First-principles data

compound  space group  method  ΔH_f [eV atom⁻¹]
Ta5Fe  P4/mmm  DFT (r2SCAN)  0.00
Ho3Au3Sb4  I-43d  DFT (r2SCAN)  -0.92
K3TlCr2O8  P-3m1  DFT (r2SCAN)  -1.95
Tm6Ni2Ga  Immm  DFT (r2SCAN)  -0.42